DFT results

formula; space group; case; theory; remark; result
Fe₂CoNi; R3m, No. 160; (112̄0) slab, 4.9 Å film; HISS; doubtful: the cells may differ in a second way, such as a distortion that only some of them made, so their differences needn't come from the stated change; "N(E) within ~0.2 eV of EF 0.171 states/eV per atom; spin polarization around the Fermi energy 14.38 %"
Ta₅Mo₄; I4/mmm, No. 139; (110) slab, 13.6 Å film; HSE06; -; N(E) within ~0.2 eV of EF 0.602 states/eV per atom
SrMg₂Y; P4/mmm, No. 123; (110) slab, 11.1 Å film; r²SCAN+SOC; -; N(E) within ~0.2 eV of EF 0.945 states/eV per atom
FeRhNi2; I4/mmm; (100) surface, 8.9 Å film; HSE12s; -; "N(E) within ~0.2 eV of EF 0.275 states/eV per atom; spin polarization around the Fermi energy -12.05 %; largest local magnetic moment (spin contribution) 3.676 μB"
FeB-type TiSi; Pnma, No. 62; -; LDA; -; N(E) within ~0.2 eV of EF 0.317 states/eV per atom
Hf₅C₄N; I4/m, No. 87; (001) slab, 9.2 Å film; r2SCAN; -; N(E) within ~0.2 eV of EF 0.141 states/eV per atom
La₃AgAl₃Ge₂; P6̄2m, No. 189; (101̄0) slab, 18.9 Å film; HSE06; -; N(E) within ~0.2 eV of EF 0.351 states/eV per atom
Ag₃Cu; P4/mmm, No. 123; (110) slab, 4.0 Å film; HSE03; doubtful; N(E) within ~0.2 eV of EF 0.236 states/eV per atom
Ti3MnPd4; P4/mmm; (110) surface, 10.9 Å film; WC; -; "N(E) within ~0.2 eV of EF 0.808 states/eV per atom; spin polarization around the Fermi energy -19.25 %; largest local magnetic moment (spin contribution) 2.393 μB"
CSi₇; C2/m, No. 12; (100) slab, 3.7 Å film; r2SCAN; -; N(E) within ~0.2 eV of EF 0.400 states/eV per atom
TiNb2Zn6; P6/mmm; -; PBEsol; -; "N(E) within ~0.2 eV of EF 0.588 states/eV per atom; Voigt–Reuss–Hill shear modulus 91.16 GPa; Hill Young's modulus EH 224.9 GPa; c11 268.4 GPa; c12 80.10 GPa; c13 86.66 GPa"
LaBi₃; I4/mmm, No. 139; (100) slab, 7.1 Å film; LDA (VWN); doubtful; N(E) within ~0.2 eV of EF 0.731 states/eV per atom
LaBi₂Sb₂; Cmcm, No. 63; (010) slab, 13.7 Å film; PBEsol; -; N(E) within ~0.2 eV of EF 0.716 states/eV per atom
Heusler TiNi₂Al; -; (110) slab, 6.2 Å film; PBEsol; -; N(E) within ~0.2 eV of EF 0.632 states/eV per atom
La2NiCuGe2; P-6m2; (11-20) surface, 8.3 Å film; HSE06; -; N(E) within ~0.2 eV of EF 0.671 states/eV per atom
Ni7Ge2Si; I4/mmm; (100) surface, 7.2 Å film; HISS; -; N(E) within ~0.2 eV of EF 0.370 states/eV per atom
Y₂RhSi₂; C2/m, No. 12; (010) slab, 8.3 Å film; PBEsol; -; N(E) within ~0.2 eV of EF 0.777 states/eV per atom
ScAu₈Ag₂; C2/m, No. 12; (100) slab, 14.3 Å film; HSE06; -; N(E) within ~0.2 eV of EF 0.233 states/eV per atom
YFe₄Ge₂; -; (100)-cut slab, about 7 Å thick; PBEsol; -; "N(E) within ~0.2 eV of EF 0.944 states/eV per atom; spin polarization around the Fermi energy -16.59 %; largest local magnetic moment (spin contribution) 1.963 μB"
LaAu; -; (001) film, about 9 Å thick, with Ag for the outermost Au; PBEsol; -; N(E) within ~0.2 eV of EF 1.093 states/eV per atom
Fe₅Ni₆Ge; -; (001)-cut slab, about 10 Å thick (on the ordered crystal's own axes), with Mn for the outermost Fe; PBEsol; -; "N(E) within ~0.2 eV of EF 0.777 states/eV per atom; spin polarization around the Fermi energy -29.51 %; largest local magnetic moment (spin contribution) 3.797 μB"
Ti₆CO₂; Pnnm, No. 58; (001) slab, 17.8 Å film; r2SCAN; -; N(E) within ~0.2 eV of EF 0.678 states/eV per atom
Rh₅CoAl₄; P4/mmm, No. 123; (110) slab, 6.3 Å film; r2SCAN; -; "N(E) within ~0.2 eV of EF 0.480 states/eV per atom; spin polarization around the Fermi energy -20.29 %; largest local magnetic moment (spin contribution) 2.348 μB"
ordered SrMg₀.₅Zn₀.₅; -; (110)-cut slab, about 14 Å thick (on the ordered crystal's own axes), with Cd for the outermost Zn; HSE06; -; N(E) within ~0.2 eV of EF 0.726 states/eV per atom